Q: What does r²SCAN-L give for tetragonal Al$_2$Zn$_2$Y [I4/mmm]?
A: The enthalpy of formation is -0.44 eV per atom.